Simulation summary

- Sc₂MoGa₅ (I4mm, tetragonal), v_{Sc}⁰, 32-atom cell, chemical potentials of the pure elements: PBEsol (remark: doubtful) defect formation energy 1.95 eV
- RhGaSe₃, v_{Se}⁰ (next to 1 Ga and 3 Rh) in a sheet, 20-atom cell, chemical potentials of the pure elements: LDA (remark: doubtful: it includes the strain energy of another functional's geometry) defect formation energy 2.53 eV
- ordered Cd₀.₁₂₅Hg₀.₃₇₅Zn₀.₅S (P3m1, trigonal), v_{Zn}⁰ (site 4 of 4), 48-atom cell, chemical potentials of the pure elements: r2SCAN defect formation energy 4.15 eV
- PdNiAuIn₂ (P3m1, trigonal), Ni_{Pd}⁰ (next to 4 Au, 4 In and 3 Pd), 30-atom cell, chemical potentials of the pure elements: HSE06 (remark: doubtful: it includes the strain energy of another functional's geometry) defect formation energy 0.78 eV
- KNa₂Ag₃P₂ (R3̄m, rhombohedral), Na_{K}⁰, 32-atom cell, chemical potentials of the pure elements: HSE06 (remark: doubtful: it includes the strain energy of another functional's geometry) defect formation energy 0.42 eV
- ScAuOSe (P21), neutral Au vacancy (2-fold site), 32-atom cell, from the pure elements: r2SCAN+D3(BJ)-ATM (remark: doubtful: it includes the strain energy of another functional's geometry) defect formation energy 0.85 eV
- Hf₄PtSe₆Te₄ (P3m1, trigonal), v_{Hf}⁰ (site 4 of 4), 45-atom cell, chemical potentials of the pure elements: MS-B86bl (remark: doubtful: it includes the strain energy of another functional's geometry) defect formation energy 4.13 eV
- ZrCd₃ (Pm3̄m, cubic), Cᵢ⁰, supercell size: 32 atoms, chemical potential limit: Cd-rich: PBEsol defect formation energy 0.49 eV
- Co₃Pt₁₃ (Amm2, orthorhombic), v_{Pt}⁰ (site 2 of 7), supercell size: 32 atoms, chemical potential limit: Co-rich: r2SCAN defect formation energy 0.65 eV
- ZrSn3S5Se3 (P3m1), neutral S vacancy (site 4 of 5), 36-atom cell, from the pure elements: PET-MAD-S 1.6 (machine-learned potential) (remark: doubtful: it includes the strain energy of another functional's geometry) defect formation energy 1.54 eV
- pseudo-hollandite TlCr₅S₈, v_{S}⁰ (site 1 of 4), 28-atom cell, chemical potentials of the pure elements: HSE06 (remark: not the ground state; doubtful: it includes the strain energy of another functional's geometry) defect formation energy 2.97 eV
- La₆ZrO₁₂ (R3̄, rhombohedral), Oᵢ⁰, 38-atom cell, chemical potentials of the pure elements: LDA (remark: doubtful: it includes the strain energy of another functional's geometry) defect formation energy -0.35 eV
- Y4RuIr2 (R-3m), neutral Ir interstitial, 28-atom cell, from the pure elements: OFR2 (remark: doubtful: it includes the strain energy of another functional's geometry) defect formation energy -1.04 eV
- YPdAl5 (P4/mmm), neutral H interstitial, 28-atom cell, from the pure elements: PBEsol defect formation energy 0.05 eV
- Mg₂Au₂Ag (P4/mbm, tetragonal), Mg_{Ag}⁰, 30-atom cell, chemical potentials of the pure elements: LDA (remark: doubtful: it includes the strain energy of another functional's geometry) defect formation energy -0.90 eV
- Ga4NP2As (P-4m2), neutral Ga-on-As antisite, 32-atom cell, from the pure elements: PBEsol defect formation energy 1.52 eV
- tantalum diarsenide (TaAs₂) (C2/m, monoclinic), Pᵢ⁰, supercell size: 36 atoms, chemical potential limit: As-rich: HSE06 (remark: doubtful: it includes the strain energy of another functional's geometry) defect formation energy 4.68 eV
- ordered Zr₀.₇₅Ti₀.₂₅As (P3m1, trigonal), v_{Zr}⁰ (site 3 of 3), 32-atom cell, chemical potentials of the pure elements: HSE06 (remark: doubtful: it includes the strain energy of another functional's geometry) defect formation energy 3.22 eV
- Cd5ZnSe6 (P3m1), neutral Se vacancy (site 5 of 6), 36-atom cell, from the pure elements: r2SCAN defect formation energy 3.10 eV
- YGaAl₆N₈ (P4̄2m, tetragonal), v_{N}⁰ (next to 3 Al and 1 Y), 32-atom cell, chemical potentials of the pure elements: MACE-MPA-0 (machine-learned potential) defect formation energy 4.08 eV
- Nb₆WC₂N₅ (P1, triclinic), N_{C}⁰ (next to 6 Nb), 28-atom cell, chemical potentials of the pure elements: HSE06 (remark: doubtful: it includes the strain energy of another functional's geometry) defect formation energy -2.10 eV
- BeZnSe₂ (P4̄m2, tetragonal), v_{Zn}⁰, 32-atom cell, chemical potentials of the pure elements: BLYP (remark: doubtful: it includes the strain energy of another functional's geometry) defect formation energy 2.70 eV
- NiCuTe (F-43m), neutral Te vacancy, 24-atom cell, from the pure elements: r2SCAN defect formation energy 3.38 eV
- Sr2BiF2 (I4/mmm), neutral Bi interstitial, 25-atom cell, from the pure elements: r2SCAN defect formation energy 2.52 eV
- Y3InO (P63/mmc), neutral O vacancy, 30-atom cell, from the pure elements: r2SCAN+rVV10 (remark: doubtful: it includes the strain energy of another functional's geometry) defect formation energy 6.59 eV
- Ba2Bi2O2Te3 (C2/m), neutral Ba vacancy, 27-atom cell, from the pure elements: PBEsol defect formation energy 6.60 eV
- Y8CP3Se3 (R-3m), neutral He interstitial, 30-atom cell, from the pure elements: r2SCAN defect formation energy 0.82 eV
- Cu2CdSnS3Se (Cm), neutral S vacancy (site 1 of 2), 32-atom cell, from the pure elements: PBEsol defect formation energy 1.69 eV
- BaAgF₅ (P1̄, triclinic), v_{F}⁰ (site 2 of 5), 28-atom cell, chemical potentials of the pure elements: rMS-RPBEl (remark: doubtful: it includes the strain energy of another functional's geometry) defect formation energy 1.72 eV
- Mo₅Pt₄ (I4/mmm, tetragonal), v_{Mo}⁰ (next to 6 Mo and 6 Pt), supercell size: 27 atoms, chemical potential limit: Mo-rich: r2SCAN defect formation energy 2.12 eV
- ordered TaW₀.₅Mo₀.₅N₂ (P2/m, monoclinic), v_{Mo}⁰, 32-atom cell, chemical potentials of the pure elements: PET-OMat-S (machine-learned potential) defect formation energy 0.72 eV
- PdIn₂ (I4/mcm, tetragonal), Nᵢ⁰, supercell size: 24 atoms, chemical potential limit: In-rich: r2SCAN+SOC (remark: doubtful: it includes the strain energy of another functional's geometry) defect formation energy 1.24 eV